Calculated properties

Calculations on the gas-phase protolysis Mo(CH3O)2Cl2 + CH3OH → Mo(CH3O)3Cl + HCl with ωB97X-D3(BJ) yield a length of the reacting Mo–Cl bond in the first reactant of 2.28 Å, a first-reactant Mayer bond order for the Mo–Cl bond that undergoes reaction of 1.02, a Hirshfeld atomic charge on molybdenum in reactant 1 of 0.74 e, a bond distance d(H–O) (reactant 2, reacting bond) of 0.96 Å and a Mayer bond order (MBO) of the reactive H–O bond in the second reactant of 0.98.
With ωB97X-D3(BJ), we obtain for the gas-phase ligand-exchange reaction MoOCl3 + Al(C2H5)3 → MoO(C2H5)Cl2 + Al(C2H5)2Cl a length of the reacting Mo–Cl bond in the first reactant of 2.24 Å, a first-reactant Mayer bond order for the Mo–Cl bond that undergoes reaction of 1.09, a Hirshfeld atomic charge on molybdenum in reactant 1 of 0.76 e, a bond distance d(Al–C) (reactant 2, reacting bond) of 1.96 Å, a Mayer bond order (MBO) of the reactive Al–C bond in the second reactant of 1.03 and a Hirshfeld (stockholder) charge of aluminum in the second reactant of 0.57 e.
With ωB97X-D3(BJ), we obtain for the reactant complex of the gas-phase ligand exchange MoH(O)2Cl + BH3 → MoH2(O)2 + BH2Cl (singlet) a d(Mo–Cl) for the bond broken by the reaction of 2.25 Å, a Mayer bond order for the molybdenum–chlorine bond that undergoes cleavage in the reaction of 1.03, a d(B–H) for the bond broken by the reaction of 1.52 Å, a Mayer bond order for the boron–hydrogen bond that undergoes cleavage in the reaction of 0.28, a separation of the molybdenum and hydrogen atoms between which the reaction forms a bond of 1.75 Å and a Mo-H MBO (bond formed on reaction) of 0.66.
With ωB97X-D3(BJ), we obtain for the gas-phase proton-transfer reaction MoHCl4 + H2 → MoH2Cl3 + HCl a length of the reacting Mo–Cl bond in the first reactant of 2.26 Å, a first-reactant Mayer bond order for the Mo–Cl bond that undergoes reaction of 1.12, a Hirshfeld atomic charge on molybdenum in reactant 1 of 0.61 e, a bond length r(H–H) for the reacting bond of reactant 2 of 0.76 Å and a Mayer bond order of the reacting H–H bond in the second reactant of 1.00.
Calculations on the gas-phase ligand-exchange reaction MoH(O)2Cl + AlH3 → MoH2(O)2 + AlH2Cl with ωB97X-D3(BJ) yield a length of the reacting Mo–Cl bond in the first reactant of 2.24 Å, a first-reactant Mayer bond order for the Mo–Cl bond that undergoes reaction of 1.00, a Hirshfeld atomic charge on molybdenum in reactant 1 of 0.86 e, a bond distance d(Al–H) (reactant 2, reacting bond) of 1.59 Å, a Mayer bond order (MBO) of the reactive Al–H bond in the second reactant of 0.95 and a Hirshfeld (stockholder) charge of aluminum in the second reactant of 0.49 e.
Calculations on the product complex of the gas-phase ligand exchange MoCp2Cl2 + BH3 → MoHCp2Cl + BH2Cl (spin-zero state) with ωB97X-D3(BJ) yield a d(Mo–Cl) for the bond broken by the reaction of 4.07 Å, a Mayer bond order for the molybdenum–chlorine bond that undergoes cleavage in the reaction of 0.00, a d(B–H) for the bond broken by the reaction of 2.88 Å, a Mayer bond order for the boron–hydrogen bond that undergoes cleavage in the reaction of 0.00, a separation of the molybdenum and hydrogen atoms between which the reaction forms a bond of 1.65 Å and a Mo-H MBO (bond formed on reaction) of 0.83.